formula & symmetry & system & method & remark & result & measured \\
\hline
TaMoN & P4/nmm, no. 129 & - & DFT (LDA) & - & mean density of states in a window of roughly ±0.2 eV centred on E$_F$ 0.268 states/eV per atom & - \\
TaNb$_2$B$_2$ & P4/mbm, no. 127 & +4.5% biaxial strain parallel to (001) & DFT-PBE & - & mean density of states in a window of roughly ±0.2 eV centred on E$_F$ 0.351 states/eV per atom; energy difference ΔE with respect to the unstrained lattice 76.86 meV per atom; average in-plane normal stress (+ tensile, − compressive) 19.51 GPa & - \\
ordered PdSi$_{0.25}$Ge$_{0.75}$ & Pm, no. 6 & - & DFT-PBEsol & - & mean density of states in a window of roughly ±0.2 eV centred on E$_F$ 0.283 states/eV per atom & - \\
Sr$_2$WMoO$_6$ & Fm$\bar{3}$m, no. 225 & - & DFT-PBEsol & - & mean density of states in a window of roughly ±0.2 eV centred on E$_F$ 0.334 states/eV per atom; spin polarization P close to the Fermi level 7.72 %; largest single-site spin moment (m$_{max}$) 0.286 μB & - \\
B20 MnSi & P2$_1$3, no. 198 & under uniaxial strain of +1% in the [110] direction & DFT-PBEsol & - & mean density of states in a window of roughly ±0.2 eV centred on E$_F$ 0.663 states/eV per atom; spin polarization P close to the Fermi level -47.55 %; largest single-site spin moment (m$_{max}$) 1.039 μB & unstrained MnSi (B20, P213): ordered moment 0.4 μB (for Mn, approximate, helical ordered state) \\
NbWMoSi$_6$ & Fmm2, no. 42 & -1.2% biaxial strain parallel to (001) & DFT-PBE & - & mean density of states in a window of roughly ±0.2 eV centred on E$_F$ 0.282 states/eV per atom; energy difference ΔE with respect to the unstrained lattice 6.960 meV per atom; average in-plane normal stress (+ tensile, − compressive) -6.647 GPa & - \\
BaTiTe3 & P63/mmc & - & DFT-PBE & - & mean density of states in a window of roughly ±0.2 eV centred on E$_F$ 0.463 states/eV per atom & - \\
Fe$_3$Co$_3$Zn$_2$C$_2$ & P4mm, no. 99 & - & DFT-PBE & - & mean density of states in a window of roughly ±0.2 eV centred on E$_F$ 0.706 states/eV per atom; spin polarization P close to the Fermi level -70.33 %; largest single-site spin moment (m$_{max}$) 1.369 μB & - \\
ScMg$_2$TaS$_6$ & Fm$\bar{3}$m, no. 225 & - & DFT-PBEsol & - & mean density of states in a window of roughly ±0.2 eV centred on E$_F$ 0.375 states/eV per atom & - \\
Sr$_2$AlBiO$_6$ & P4/mmm, no. 123 & - & DFT-PBEsol & doubtful & mean density of states in a window of roughly ±0.2 eV centred on E$_F$ 0.081 states/eV per atom & - \\
PtPdNi2Ge4 & Pm & +2% biaxial strain in the (001) plane, other dimensions held & TPSS & doubtful: the average over energy may be far from the value at the Fermi level itself, and can even change the other way & mean density of states in a window of roughly ±0.2 eV centred on E$_F$ 0.310 states/eV per atom & - \\
delta-WN & P-6m2 & +2.4% biaxial strain in the (0001) plane, other dimensions held & PBE+SOC & - & mean density of states in a window of roughly ±0.2 eV centred on E$_F$ 0.594 states/eV per atom; average electron speed at the Fermi level 5.895 10⁵ m/s & - \\
Hf$_3$Nb$_2$C$_5$ & I4/mmm, no. 139 & - & revPBE & - & mean density of states in a window of roughly ±0.2 eV centred on E$_F$ 0.279 states/eV per atom & - \\
Ni3Au2Cd3 & Pmmm & +0.8% biaxial strain in the (001) plane & DFT-PBE & doubtful & mean density of states in a window of roughly ±0.2 eV centred on E$_F$ 0.417 states/eV per atom & - \\
ZrSnSe$_4$ & - & two-dimensional (2D) nanosheet, +2% in-plane uniaxial strain perpendicular to the shortest lattice vector & DFT-PBE & - & mean density of states in a window of roughly ±0.2 eV centred on E$_F$ 0.190 states/eV per atom & - \\
MoCr3 & Cmmm & +3% uniaxial strain along [010] & DFT-PBE & - & mean density of states in a window of roughly ±0.2 eV centred on E$_F$ 0.777 states/eV per atom; average electron speed at the Fermi level 4.640 10⁵ m/s & - \\
AlCu & R-3m & +1.5% uniaxial strain along [0001] & RPBE+D3 & - & mean density of states in a window of roughly ±0.2 eV centred on E$_F$ 0.325 states/eV per atom; average electron speed at the Fermi level 9.254 10⁵ m/s & - \\
TaMo2S5Se & - & sheet & WC & - & mean density of states in a window of roughly ±0.2 eV centred on E$_F$ 0.335 states/eV per atom & - \\
CoNiGeSi & P2$_1$, no. 4 & +2% biaxial strain parallel to (001) & DFT-PBE & - & mean density of states in a window of roughly ±0.2 eV centred on E$_F$ 0.512 states/eV per atom; energy difference ΔE with respect to the unstrained lattice 6.427 meV per atom; average in-plane normal stress (+ tensile, − compressive) 4.202 GPa & - \\
YSc & P$\bar{6}$m2, no. 187 & - & DFT-PBEsol & - & mean density of states in a window of roughly ±0.2 eV centred on E$_F$ 1.958 states/eV per atom; average electron speed at the Fermi level 2.361 10⁵ m/s & - \\
Ag$_5$CuSn$_2$ & Pmm2, no. 25 & uniaxial strain ∥ [100]: +1.5%, transverse dimensions constant & PW91 & - & mean density of states in a window of roughly ±0.2 eV centred on E$_F$ 0.267 states/eV per atom & - \\
B2 CoAl & Pm$\bar{3}$m, no. 221 & - & revTPSS & - & mean density of states in a window of roughly ±0.2 eV centred on E$_F$ 0.389 states/eV per atom; largest single-site spin moment (m$_{max}$) 0.000 μB & - \\
WNbAl$_6$ & C2/m, no. 12 & - & DFT (r2SCAN) & - & mean density of states in a window of roughly ±0.2 eV centred on E$_F$ 0.386 states/eV per atom & - \\
AgCrSeTe & R3m, no. 160 & at a pressure of 4 GPa & RPBE & - & mean density of states in a window of roughly ±0.2 eV centred on E$_F$ 0.335 states/eV per atom; average electron speed at the Fermi level 3.880 10⁵ m/s; spin polarization P close to the Fermi level 96.28 %; largest single-site spin moment (m$_{max}$) 3.217 μB & - \\